Relaxed structures from a DFT study of Si on Ga's site at the As core of the perfect 60° dislocation in GaAs (F-43m)

They can include metastable forms and reference structures, such as a clean host or a free molecule. Learned potentials proposed many of the starting structures, and made any amorphous part.

The defect in the dipole's cell (As288Ga287Si, charge -1), relaxed in r2SCAN:
576
Lattice="18.9511 -19.7375 -0.8986 22.6495 19.7375 0.508 0 0 16.0337" pbc="T T T"
As 24.822 -0.433 -0.23
As 23.017 -3.711 0.007
Ga 18.337 -2.879 -0.001
Ga 25.324 -2.872 0.007
Ga 23.183 -6.174 0.137
As 16.099 -3.751 0.089
As 20.641 -16.859 0.205
Ga 23.013 -16.022 0.212
As 23.189 -13.56 0.231
Ga 25.558 -12.782 0.243
As 25.61 -10.289 0.222
Ga 20.927 -9.452 0.219
As 20.874 -6.992 0.16
As 27.959 -6.925 0.202
Ga 16.266 -6.192 0.223
As 30.342 -3.437 0.178
Ga 16.121 -16.03 0.265
As 16.275 -13.576 0.325
Ga 18.577 -12.737 0.264
As 18.622 -10.282 0.265
Ga 27.954 -9.442 0.269
Ga 30.301 -5.987 0.278
As 11.118 -0.625 0.349
Ga 14.066 -9.478 0.385
As 14.009 -7.054 0.389
Ga 11.636 -3.003 0.403
As 11.782 -10.286 0.512
Ga 32.877 -2.736 0.498
Ga 9.467 -6.359 0.617
As 7.158 -7.048 0.726
As 9.462 -3.97 0.737
As 40.444 -0.435 0.655
As 33.52 -0.316 0.727
Ga 35.923 0.446 0.68
As 36.465 2.872 0.835
Ga 5.162 -2.858 0.882
Ga 1.214 0.442 1.038
Ga 32.134 3.966 1.009
Ga 34.441 7.043 0.961
As 5.717 -0.443 1.079
Ga 8.127 0.362 1.073
As 8.829 2.753 1.134
As 32.129 6.357 1.063
As 29.899 3.111 1.159
Ga 27.562 7.077 1.25
Ga 29.812 10.28 1.166
Ga 11.38 3.46 1.285
As 11.322 6.004 1.256
Ga 13.659 6.929 1.338
As 13.661 9.447 1.28
As 27.521 9.498 1.264
Ga 25.326 13.589 1.345
Ga 25.451 3.741 1.413
As 18.411 6.151 1.416
As 25.315 6.188 1.357
Ga 20.716 6.982 1.41
As 20.671 9.444 1.381
Ga 16.005 10.274 1.354
Ga 22.973 10.281 1.356
As 23.025 12.739 1.383
As 16.066 12.761 1.357
Ga 18.423 13.56 1.4
As 25.499 16.041 1.422
As 16.269 2.837 1.482
As 23.215 2.859 1.509
Ga 18.57 3.687 1.505
As 18.625 16.023 1.458
Ga 20.996 16.867 1.467
As 14.444 -0.537 1.567
Ga 16.681 0.392 1.674
Ga 23.62 0.418 1.734
As 21.363 -0.442 1.752
As 28.275 -0.358 1.774
As 19.519 -3.716 2.024
Ga 21.797 -2.883 1.983
Ga 30.281 0.887 2.038
As 26.606 -3.658 2.054
Ga 14.928 -2.927 2.074
Ga 28.954 -2.767 2.117
Ga 19.532 -16.022 2.219
Ga 22.039 -12.733 2.237
As 22.093 -10.269 2.225
Ga 24.426 -9.46 2.218
As 17.418 -7.01 2.228
As 24.391 -6.984 2.156
Ga 19.698 -6.17 2.157
Ga 26.718 -6.137 2.181
As 17.2 -16.88 2.255
As 19.709 -13.563 2.258
Ga 15.177 -12.727 2.344
As 29.122 -10.319 2.293
Ga 17.481 -9.457 2.274
As 31.478 -6.887 2.312
As 15.196 -10.291 2.374
Ga 12.864 -6.256 2.407
As 12.739 -3.841 2.39
Ga 10.635 -9.514 2.537
Ga 33.855 -6.118 2.457
As 34.022 -3.637 2.506
As 10.607 -7.113 2.594
Ga 36.454 -2.861 2.57
As 36.988 -0.43 2.671
Ga 39.363 0.422 2.669
Ga 6.068 -6.21 2.756
Ga 8.449 -3.091 2.792
Ga 32.575 0.721 2.772
As 6.152 -3.778 2.859
Ga 35.459 3.787 2.86
As 35.537 6.213 2.943
As 2.275 -0.414 3.044
As 33.169 3.082 2.981
As 9.035 -0.725 3.088
Ga 4.647 0.439 3.079
As 5.203 2.864 3.103
Ga 7.649 3.621 3.14
Ga 30.994 7.116 3.091
As 30.963 9.519 3.148
Ga 28.765 3.905 3.179
As 7.763 6.109 3.16
As 28.716 6.315 3.237
Ga 10.143 6.893 3.24
As 12.681 2.712 3.328
Ga 12.491 10.324 3.264
Ga 26.391 10.306 3.284
As 26.421 12.742 3.332
As 26.6 2.914 3.422
Ga 15 3.642 3.442
As 14.884 6.124 3.366
As 21.886 6.158 3.419
Ga 17.212 6.968 3.407
Ga 24.163 7.006 3.366
As 17.183 9.444 3.367
As 24.112 9.456 3.352
Ga 19.51 10.265 3.386
As 19.572 12.73 3.401
Ga 21.898 13.567 3.398
Ga 24.428 16.892 3.442
Ga 13.152 0.249 3.454
As 19.775 2.855 3.532
Ga 22.048 3.701 3.5
As 22.096 16.025 3.462
As 17.895 -0.445 3.726
Ga 20.16 0.409 3.717
Ga 27.047 0.496 3.728
As 24.822 -0.433 3.778
As 23.016 -3.712 4.015
Ga 18.334 -2.878 4.006
Ga 25.323 -2.872 4.016
Ga 23.184 -6.176 4.146
As 16.095 -3.75 4.096
As 20.643 -16.858 4.213
Ga 23.02 -16.023 4.211
As 23.189 -13.559 4.24
As 25.608 -10.278 4.235
Ga 20.927 -9.452 4.227
As 20.873 -6.992 4.168
As 27.959 -6.922 4.211
Ga 16.264 -6.191 4.231
As 30.342 -3.436 4.188
Ga 16.12 -16.032 4.272
As 16.275 -13.577 4.332
Ga 25.553 -12.766 4.259
Ga 18.578 -12.738 4.271
As 18.622 -10.283 4.272
Ga 27.955 -9.439 4.279
Ga 30.301 -5.986 4.287
Ga 14.064 -9.474 4.392
As 14.005 -7.05 4.395
Ga 11.639 -3.012 4.421
As 11.126 -0.64 4.382
As 11.78 -10.281 4.519
Ga 32.878 -2.738 4.505
Ga 9.469 -6.364 4.63
As 7.159 -7.049 4.734
As 40.434 -0.434 4.668
As 33.521 -0.317 4.734
Ga 35.926 0.444 4.687
As 9.466 -3.981 4.753
As 36.464 2.87 4.842
Ga 5.159 -2.855 4.887
Ga 32.135 3.967 5.018
Ga 34.44 7.047 4.969
As 5.708 -0.442 5.081
Ga 8.129 0.339 5.08
Ga 1.197 0.445 5.053
As 8.822 2.744 5.145
As 32.129 6.359 5.071
As 29.899 3.114 5.168
Ga 29.812 10.28 5.175
Ga 11.361 3.457 5.292
As 11.32 6.005 5.265
Ga 13.655 6.928 5.347
Ga 27.562 7.077 5.258
As 13.66 9.447 5.289
As 27.521 9.498 5.272
Ga 25.452 3.741 5.422
As 18.409 6.151 5.424
As 25.315 6.187 5.365
Ga 20.714 6.981 5.418
As 20.67 9.443 5.39
Ga 16.004 10.274 5.363
Ga 22.972 10.281 5.364
As 23.024 12.738 5.392
As 16.065 12.761 5.366
Ga 18.422 13.56 5.409
Ga 25.325 13.589 5.352
As 25.497 16.04 5.43
As 16.259 2.837 5.486
As 23.217 2.858 5.518
Ga 18.562 3.686 5.51
As 18.624 16.023 5.467
Ga 20.993 16.867 5.477
As 14.437 -0.536 5.575
Ga 16.673 0.39 5.685
Ga 23.621 0.417 5.742
As 21.363 -0.443 5.76
As 28.275 -0.356 5.782
As 19.517 -3.716 6.031
Ga 21.796 -2.884 5.99
Ga 30.281 0.89 6.047
As 26.607 -3.657 6.062
Ga 14.929 -2.924 6.084
Ga 28.954 -2.765 6.127
Ga 19.53 -16.021 6.225
Ga 22.038 -12.733 6.245
As 22.092 -10.269 6.233
Ga 24.426 -9.459 6.233
As 17.418 -7.011 6.234
As 24.391 -6.983 6.167
Ga 19.698 -6.17 6.165
Ga 26.718 -6.136 6.192
As 17.198 -16.88 6.263
As 19.708 -13.563 6.267
As 29.121 -10.318 6.303
Ga 17.481 -9.457 6.281
As 31.478 -6.886 6.321
Ga 15.177 -12.726 6.351
As 15.195 -10.29 6.38
Ga 12.866 -6.26 6.419
As 12.745 -3.847 6.404
Ga 10.635 -9.514 6.549
Ga 33.854 -6.118 6.466
As 34.02 -3.637 6.515
As 10.607 -7.113 6.609
Ga 36.451 -2.861 6.579
As 36.985 -0.431 6.682
Ga 39.359 0.422 6.684
Ga 6.069 -6.208 6.762
Ga 8.454 -3.088 6.801
Ga 32.576 0.721 6.778
As 6.155 -3.777 6.861
Ga 35.46 3.787 6.866
As 35.537 6.212 6.949
As 33.17 3.082 6.989
As 9.039 -0.722 7.118
As 2.27 -0.414 7.051
Ga 4.639 0.442 7.074
As 5.199 2.865 7.11
Ga 7.645 3.623 7.141
Ga 30.994 7.115 7.1
Ga 28.765 3.906 7.188
As 7.761 6.11 7.169
As 28.716 6.316 7.245
Ga 10.141 6.894 7.246
As 30.963 9.518 7.156
As 12.676 2.71 7.334
Ga 12.49 10.325 7.273
Ga 26.392 10.306 7.292
As 26.422 12.743 7.339
As 26.601 2.913 7.431
Ga 14.996 3.64 7.449
As 14.882 6.123 7.374
As 21.885 6.158 7.426
Ga 17.21 6.967 7.415
Ga 24.163 7.006 7.374
As 17.182 9.443 7.376
As 24.112 9.456 7.36
Ga 19.509 10.264 7.394
As 19.571 12.729 7.41
Ga 21.896 13.566 7.406
Ga 24.424 16.891 7.448
Ga 13.145 0.247 7.466
As 19.772 2.856 7.537
Ga 22.046 3.702 7.507
As 22.094 16.024 7.47
As 17.896 -0.445 7.734
Ga 20.159 0.409 7.725
Ga 27.048 0.495 7.736
As 24.823 -0.434 7.787
As 23.016 -3.711 8.023
Ga 18.336 -2.878 8.015
Ga 25.324 -2.872 8.023
As 16.098 -3.751 8.104
As 20.637 -16.86 8.221
Ga 23.007 -16.022 8.21
As 23.187 -13.56 8.249
As 25.61 -10.288 8.247
Ga 20.927 -9.452 8.235
As 20.873 -6.992 8.176
As 27.96 -6.924 8.22
Ga 16.266 -6.191 8.24
Ga 23.183 -6.174 8.154
As 30.344 -3.436 8.195
Ga 16.121 -16.03 8.281
As 16.275 -13.576 8.34
Ga 25.556 -12.781 8.275
Ga 18.577 -12.737 8.278
As 18.622 -10.282 8.28
Ga 27.953 -9.441 8.289
Ga 30.301 -5.985 8.296
Ga 14.066 -9.477 8.401
As 14.008 -7.053 8.406
Ga 11.645 -3.014 8.432
As 11.126 -0.644 8.419
As 11.783 -10.288 8.526
Ga 32.877 -2.736 8.515
Ga 9.468 -6.36 8.644
As 7.159 -7.048 8.742
As 40.437 -0.436 8.679
As 33.52 -0.315 8.743
Ga 35.923 0.446 8.697
As 9.466 -3.972 8.768
Ga 5.159 -2.86 8.886
As 36.465 2.872 8.85
Ga 32.135 3.965 9.026
Ga 34.441 7.042 8.976
As 5.7 -0.443 9.08
Ga 1.204 0.443 9.066
Ga 8.101 0.356 9.082
As 32.129 6.357 9.079
As 8.817 2.747 9.151
As 29.899 3.112 9.176
Ga 29.813 10.279 9.183
Ga 11.368 3.459 9.3
As 11.318 6.004 9.272
Ga 27.562 7.078 9.266
As 13.659 9.446 9.297
As 27.521 9.498 9.28
Ga 25.451 3.741 9.43
As 18.409 6.151 9.432
As 25.315 6.188 9.374
Ga 13.656 6.928 9.355
Ga 20.714 6.982 9.426
As 20.67 9.443 9.398
Ga 16.003 10.273 9.372
Ga 22.973 10.281 9.372
As 23.025 12.738 9.4
As 16.064 12.76 9.374
Ga 18.421 13.559 9.417
Ga 25.326 13.588 9.359
As 25.497 16.041 9.436
As 16.262 2.836 9.493
As 23.215 2.859 9.526
Ga 18.565 3.685 9.518
As 18.622 16.022 9.476
Ga 20.991 16.867 9.486
As 14.441 -0.54 9.581
Ga 16.676 0.39 9.694
Ga 23.621 0.418 9.749
As 21.363 -0.442 9.768
As 28.275 -0.358 9.791
As 19.519 -3.716 10.04
Ga 21.797 -2.883 9.999
As 26.607 -3.658 10.07
Ga 14.935 -2.926 10.094
Ga 28.955 -2.768 10.134
Ga 30.28 0.888 10.057
Ga 19.53 -16.019 10.234
As 22.092 -10.269 10.242
Ga 24.425 -9.458 10.238
As 17.419 -7.011 10.243
As 24.39 -6.983 10.174
Ga 19.699 -6.171 10.173
Ga 26.718 -6.137 10.199
As 17.198 -16.879 10.272
As 19.707 -13.562 10.275
Ga 22.036 -12.733 10.253
As 29.12 -10.324 10.311
Ga 17.481 -9.458 10.29
As 31.478 -6.887 10.328
Ga 15.177 -12.728 10.36
As 15.196 -10.292 10.39
Ga 12.869 -6.262 10.43
As 12.749 -3.847 10.415
Ga 33.855 -6.119 10.474
As 34.022 -3.638 10.523
Ga 10.638 -9.524 10.554
As 10.613 -7.124 10.611
Ga 36.453 -2.86 10.588
As 36.984 -0.43 10.69
Ga 39.358 0.423 10.69
Ga 6.07 -6.213 10.771
Ga 8.448 -3.09 10.818
Ga 32.575 0.721 10.788
As 6.152 -3.777 10.865
Ga 35.46 3.786 10.876
As 33.17 3.081 10.998
As 35.537 6.212 10.959
As 2.284 -0.417 11.069
Ga 4.654 0.448 11.076
As 5.179 2.867 11.115
Ga 7.62 3.585 11.147
Ga 30.994 7.114 11.108
As 9.05 -0.692 11.151
Ga 28.765 3.905 11.195
As 7.764 6.082 11.188
As 30.964 9.517 11.164
As 12.688 2.713 11.336
As 28.716 6.314 11.253
Ga 10.141 6.885 11.257
Ga 12.489 10.323 11.281
Ga 26.392 10.306 11.3
As 26.421 12.744 11.347
As 26.6 2.913 11.439
As 14.883 6.125 11.383
As 21.885 6.159 11.435
Ga 17.211 6.968 11.423
Ga 24.163 7.006 11.382
As 17.182 9.444 11.384
As 24.112 9.456 11.368
Ga 19.509 10.265 11.402
As 19.571 12.73 11.418
Ga 21.897 13.566 11.413
Ga 13.155 0.256 11.467
As 19.773 2.856 11.546
Ga 15.005 3.645 11.457
Ga 22.047 3.702 11.516
As 22.095 16.025 11.478
Ga 24.427 16.889 11.455
As 17.9 -0.445 11.742
Ga 20.162 0.41 11.733
Ga 27.047 0.495 11.745
As 24.822 -0.433 11.795
As 23.016 -3.711 12.031
Ga 18.339 -2.879 12.024
Ga 25.323 -2.872 12.032
As 16.101 -3.752 12.113
As 20.637 -16.856 12.231
Ga 23.009 -16.021 12.23
Ga 20.927 -9.452 12.244
As 20.874 -6.992 12.185
As 27.959 -6.926 12.228
Ga 16.268 -6.193 12.249
Ga 23.183 -6.174 12.162
As 30.342 -3.438 12.205
Ga 16.12 -16.032 12.29
As 16.274 -13.577 12.349
As 23.186 -13.558 12.257
Ga 25.553 -12.775 12.275
Ga 18.577 -12.738 12.288
As 18.622 -10.283 12.289
As 25.608 -10.285 12.252
Ga 27.955 -9.443 12.296
Ga 30.302 -5.989 12.303
Ga 14.066 -9.479 12.41
As 14.011 -7.055 12.415
Ga 11.649 -3.014 12.443
As 11.144 -0.631 12.446
As 11.783 -10.287 12.537
Ga 32.878 -2.739 12.523
Ga 9.473 -6.381 12.642
As 40.438 -0.431 12.686
Ga 35.922 0.444 12.705
As 7.159 -7.05 12.751
As 9.478 -3.994 12.759
As 33.518 -0.318 12.752
Ga 5.164 -2.879 12.896
As 36.464 2.87 12.859
Ga 32.135 3.966 13.035
Ga 34.441 7.043 12.986
As 5.753 -0.434 13.091
Si 8.114 0.29 13.104
Ga 1.202 0.447 13.073
As 32.129 6.357 13.088
As 8.791 2.646 13.155
As 29.899 3.112 13.185
Ga 29.812 10.277 13.191
Ga 11.401 3.442 13.325
As 11.321 5.995 13.28
Ga 27.562 7.076 13.274
As 13.662 9.449 13.303
As 27.52 9.497 13.288
Ga 25.451 3.74 13.439
As 18.409 6.151 13.441
As 25.315 6.187 13.382
Ga 13.656 6.929 13.366
Ga 20.714 6.981 13.435
As 20.669 9.442 13.406
Ga 16.004 10.277 13.38
Ga 22.971 10.279 13.381
As 23.023 12.736 13.408
As 16.067 12.764 13.382
Ga 18.424 13.562 13.425
Ga 25.324 13.585 13.369
As 25.494 16.038 13.444
As 16.262 2.837 13.503
As 23.216 2.859 13.534
Ga 18.565 3.686 13.527
As 18.627 16.026 13.484
Ga 20.996 16.869 13.494
As 14.446 -0.541 13.586
Ga 16.68 0.39 13.7
As 21.364 -0.442 13.777
As 28.275 -0.357 13.799
Ga 23.622 0.418 13.758
As 19.52 -3.716 14.049
Ga 21.798 -2.883 14.008
As 26.606 -3.658 14.078
Ga 14.936 -2.927 14.101
Ga 28.954 -2.767 14.143
Ga 30.279 0.889 14.069
Ga 19.53 -16.019 14.246
Ga 24.425 -9.459 14.246
As 24.39 -6.983 14.182
Ga 19.699 -6.171 14.182
Ga 26.718 -6.137 14.207
As 17.198 -16.879 14.281
As 19.707 -13.561 14.285
Ga 22.036 -12.733 14.264
As 22.092 -10.269 14.25
As 29.121 -10.325 14.318
Ga 17.481 -9.458 14.299
As 17.42 -7.011 14.253
As 31.478 -6.888 14.338
Ga 15.178 -12.728 14.369
As 15.197 -10.292 14.399
Ga 12.868 -6.264 14.436
As 12.751 -3.849 14.423
Ga 33.855 -6.119 14.482
As 34.022 -3.638 14.532
Ga 10.636 -9.52 14.565
As 10.611 -7.12 14.623
Ga 36.453 -2.861 14.596
As 36.984 -0.43 14.699
Ga 39.358 0.423 14.699
Ga 6.064 -6.22 14.78
Ga 8.442 -3.13 14.791
Ga 32.575 0.721 14.798
As 6.141 -3.786 14.882
Ga 35.46 3.786 14.885
As 33.17 3.082 15.006
As 35.537 6.212 14.968
As 8.994 -0.738 15.086
As 2.299 -0.415 15.057
Ga 4.672 0.45 15.112
As 5.189 2.87 15.132
Ga 30.993 7.115 15.117
Ga 7.629 3.59 15.165
Ga 28.765 3.906 15.205
As 7.767 6.084 15.173
As 30.963 9.518 15.173
As 28.715 6.315 15.262
Ga 10.145 6.885 15.261
Ga 12.49 10.322 15.288
Ga 26.39 10.302 15.309
As 12.705 2.707 15.363
As 26.6 2.913 15.448
As 14.887 6.125 15.391
As 21.885 6.158 15.443
Ga 17.213 6.97 15.433
Ga 24.163 7.005 15.391
As 17.184 9.445 15.392
As 24.111 9.455 15.377
Ga 19.511 10.266 15.411
As 19.573 12.731 15.426
As 26.417 12.739 15.356
Ga 21.899 13.567 15.423
Ga 13.171 0.248 15.483
Ga 15.014 3.645 15.473
Ga 22.046 3.701 15.524
As 22.1 16.026 15.486
Ga 24.432 16.891 15.466
As 19.773 2.857 15.555
As 17.9 -0.445 15.75
Ga 20.162 0.41 15.742
Ga 27.048 0.494 15.754
